DFT results

amorphous Ga-Zn oxide (Ga:Zn = 1:5), Ga atom (neighbours O at 1.84, 1.84 and 1.85 Å; H at 1.67 Å; nearest metal Zn at 3.04 Å; 1.67 Å from the defect) at an O vacancy holding one H (charge +1; as H on metal; the missing O was bonded to 1 Ga and 2 Zn; nearest metals Ga at 1.7 Å, Zn at 1.9 Å, Zn at 2.1 Å, Ga at 3.2 Å and Zn at 3.2 Å) by HSE06 on r2SCAN geometries (remark: such values missed their lab check; a learned potential made the glass) -> ⁷¹Ga quadrupole coupling C_Q (eQV_zz/h) 7.6 MHz, EFG asymmetry parameter η 0.48
Ga2O3 in the amorphous state, Ga atom (bonded to 5 O at 1.87 to 2.25 Å), pristine, quenched model 5 by HSE06 on r2SCAN geometries (remark: such values missed their lab check; a learned potential made the glass) -> ⁷¹Ga quadrupole coupling C_Q (eQV_zz/h) -15.8 MHz
amorphous In-Ga mixed oxide with a molar In-to-Ga ratio of 1:1, Ga atom (bonded to 5 O; 3.69 Å from the defect) at an O vacancy holding one H (charge +1; as H on metal; the missing O was bonded to 3 Ga; nearest metals Ga at 1.7 Å, Ga at 2.0 Å, Ga at 2.3 Å, Ga at 3.3 Å and In at 3.5 Å) by LAK on r2SCAN geometries (remark: such values missed their lab check; a learned potential made the glass) -> ⁷¹Ga quadrupole coupling C_Q (eQV_zz/h) -24.5 MHz
amorphous mixed oxide of indium, gallium and zinc in the atomic proportions 1:4:1, Ga atom (neighbours O at 1.81, 1.85, 1.90 and 2.02 Å; nearest metal Ga at 3.15 Å; 1.64 Å from the defect) at an O vacancy (charge +2; the missing O was bonded to 3 Ga; nearest metals Ga at 1.6 Å, Ga at 2.3 Å, Ga at 3.0 Å, Ga at 3.2 Å and Ga at 3.3 Å) by HSE06 on r2SCAN geometries (remark: such values missed their lab check; a learned potential made the glass; includes a lasting rearrangement of the glass) -> ⁷¹Ga quadrupole coupling C_Q (eQV_zz/h) 26.2 MHz, EFG asymmetry parameter η 0.19
amorphous mixed oxide of indium, gallium and zinc in the atomic proportions 1:2:1, Ga atom (with a share of the trapped electrons; neighbours O at 1.86, 1.88 and 1.91 Å; nearest metal In at 2.76 Å; 1.31 Å from the defect) at an O vacancy with one H 3.9 Å away (charge -1; as H on metal; the missing O was bonded to 2 Ga and 1 Zn; the metals nearest to the vacant site are Ga at 1.3 Å, Ga at 2.1 Å, In at 2.1 Å, Ga at 3.3 Å and Ga at 3.4 Å) by LAK on r2SCAN geometries (remark: such values missed their lab check; a learned potential made the glass; metals trap two of the electrons, and in HSE06 such forms are almost never as stable as charge +1) -> ⁷¹Ga quadrupole coupling C_Q (eQV_zz/h) -15.1 MHz, EFG asymmetry parameter η 0.56
amorphous Ga-Zn mixed oxide with a molar Ga-to-Zn ratio of 1:1, Ga atom (bonded to 4 O; 3.77 Å from the defect) at an O vacancy (charge 0; the missing O was bonded to 1 Ga and 2 Zn; nearest metals Ga at 1.5 Å, Zn at 1.6 Å, Zn at 1.7 Å, Zn at 3.5 Å and Zn at 3.6 Å) by LAK on r2SCAN geometries (remark: such values missed their lab check; a learned potential made the glass) -> ⁷¹Ga quadrupole coupling C_Q (eQV_zz/h) -14.0 MHz
amorphous In-Ga mixed oxide with a molar In-to-Ga ratio of 1:5, Ga atom (bonded to 5 O; 2.48 Å from the defect) at interstitial H (charge -1; as a hydroxyl; nearest metals Ga at 2.5 Å, Ga at 2.5 Å, Ga at 2.6 Å, Ga at 2.6 Å and Ga at 2.9 Å) by LAK on r2SCAN geometries (remark: such values missed their lab check; a learned potential made the glass; metals trap two of the electrons, and in HSE06 such forms are almost never as stable as charge +1; includes a lasting rearrangement of the glass) -> ⁷¹Ga quadrupole coupling C_Q (eQV_zz/h) -21.6 MHz
amorphous Ga-Zn mixed oxide with a molar Ga-to-Zn ratio of 1:2, Ga atom (bonded to 4 O; 3.76 Å from the defect) at an O vacancy with one H 2.6 Å away (charge -1; as H on metal; the missing O was bonded to 4 Zn; the metals nearest to the vacant site are Zn at 1.5 Å, Zn at 1.6 Å, Zn at 1.8 Å, Zn at 2.1 Å and Zn at 3.5 Å) by HSE06 on r2SCAN geometries (remark: such values missed their lab check; a learned potential made the glass; metals trap two of the electrons, and in HSE06 such forms are almost never as stable as charge +1) -> ⁷¹Ga quadrupole coupling C_Q (eQV_zz/h) 19.9 MHz
amorphous Ga-Zn mixed oxide with a molar Ga-to-Zn ratio of 5:1, Ga atom (neighbours O at 1.75, 1.81, 1.96 and 2.07 Å; nearest metal Ga at 3.02 Å; 2.22 Å from the defect) at an O vacancy (charge +2; the missing O was bonded to 2 Ga and 2 Zn; nearest metals Ga at 2.2 Å, Ga at 2.4 Å, Zn at 2.5 Å, Zn at 2.8 Å and Ga at 3.4 Å) by HSE06 on r2SCAN geometries (remark: such values missed their lab check; a learned potential made the glass) -> ⁷¹Ga quadrupole coupling C_Q (eQV_zz/h) -45.0 MHz, EFG asymmetry parameter η 0.78
amorphous mixed oxide of indium, gallium and zinc in the atomic proportions 3:2:1, Ga atom (bonded to 4 O at 1.82 to 1.83 Å), pristine, quenched model 8 by r²SCAN (remark: such values missed their lab check; a learned potential made the glass) -> ⁷¹Ga quadrupole coupling C_Q (eQV_zz/h) 10.0 MHz, EFG asymmetry parameter η 0.09
amorphous mixed oxide of indium, gallium and zinc in the atomic proportions 4:2:3, Ga atom (bonded to 4 O; 3.40 Å from the defect) at an O vacancy (charge 0; the missing O was bonded to 2 In and 2 Zn; nearest metals Zn at 1.8 Å, In at 1.9 Å, Zn at 2.1 Å, In at 2.4 Å and Ga at 3.4 Å) by HSE06 on r2SCAN geometries (remark: such values missed their lab check; a learned potential made the glass) -> ⁷¹Ga quadrupole coupling C_Q (eQV_zz/h) 15.8 MHz
amorphous In-Ga mixed oxide with a molar In-to-Ga ratio of 1:2, Ga atom (bonded to 5 O at 1.82 to 2.12 Å), pristine, quenched model 4 by r²SCAN (remark: such values missed their lab check; a learned potential made the glass) -> ⁷¹Ga quadrupole coupling C_Q (eQV_zz/h) 15.2 MHz, EFG asymmetry parameter η 0.02
amorphous mixed oxide of indium, gallium and zinc in the atomic proportions 1:3:6, Ga atom (bonded to 5 O; to 4 O without the defect; 3.30 Å from the defect) at interstitial H (charge +1; as a hydroxyl; nearest metals Zn at 2.3 Å, Zn at 2.4 Å, Zn at 2.5 Å, Zn at 2.6 Å and In at 2.8 Å) by r²SCAN (remark: such values missed their lab check; a learned potential made the glass; includes a lasting rearrangement of the glass) -> ⁷¹Ga quadrupole coupling C_Q (eQV_zz/h) -14.9 MHz, EFG asymmetry parameter η 0.57
amorphous mixed oxide of indium, gallium and zinc in the atomic proportions 1:3:2, Ga atom (bonded to 4 O; 3.34 Å from the defect) at an O vacancy (charge +2; the missing O was bonded to 2 In and 1 Ga; nearest metals In at 2.2 Å, Ga at 2.8 Å, In at 3.0 Å, Zn at 3.2 Å and Ga at 3.3 Å) by r²SCAN (remark: such values missed their lab check; a learned potential made the glass) -> ⁷¹Ga quadrupole coupling C_Q (eQV_zz/h) 14.5 MHz, EFG asymmetry parameter η 0.79
amorphous In-Ga mixed oxide with a molar In-to-Ga ratio of 2:1, Ga atom (bonded to 5 O; 1.85 Å from the defect) at an O vacancy (charge 0; the missing O was bonded to 2 In and 2 Ga; nearest metals In at 1.8 Å, Ga at 1.8 Å, In at 2.1 Å, Ga at 2.3 Å and Ga at 3.7 Å) by LAK on r2SCAN geometries (remark: such values missed their lab check; a learned potential made the glass) -> ⁷¹Ga quadrupole coupling C_Q (eQV_zz/h) 13.8 MHz
amorphous mixed oxide of indium, gallium and zinc in the atomic proportions 2:3:1, Ga atom (bonded to 4 O; 2.78 Å from the defect) at interstitial H (charge -1; as a hydroxyl; nearest metals Ga at 2.6 Å, Ga at 2.6 Å, Ga at 2.8 Å, Ga at 3.4 Å and Zn at 3.4 Å) by LAK on r2SCAN geometries (remark: such values missed their lab check; a learned potential made the glass; it may ionize in a larger cell; metals trap two of the electrons, and in HSE06 such forms are almost never as stable as charge +1) -> ⁷¹Ga quadrupole coupling C_Q (eQV_zz/h) 15.7 MHz